Calculated properties

crystal  space group  functional  B_0 [GPa]  measured
tetragonal CsInTe2  I4/mcm, #140  r²SCAN+rVV10  19  -
cubic Cu2CdMn3O8  P4332, #212  r²SCAN+rVV10  165  -
monoclinic Ti3RuO8  Cm, #8  r²SCAN+U  236  -
monoclinic Mn(SO4)(OH)  C2/c, #15  r²SCAN+U  48  -
MoMnP  Pnma  r²SCAN  200  -
InGaSe2  R3m  r²SCAN+rVV10  29  -
K2SnI6  I4/m  r²SCAN+rVV10  15  -
orthorhombic MnIrB  Amm2, #38  r²SCAN  212  -
Rh2O3(II)-type Fe2O3  -  r²SCAN  207  Fe2O3 (hematite, R-3c): bulk modulus 225 GPa (isothermal)
hexagonal VN  P63/mmc, #194  r²SCAN  219  VN (B1, Fm-3m): bulk modulus 268 GPa (film on MgO substrate)
rhombohedral Ca2NF  R-3m, #166  r²SCAN  75  -
triclinic Na12Co4O(CO3)8Cl3  P-1, #2  r²SCAN+U  49  -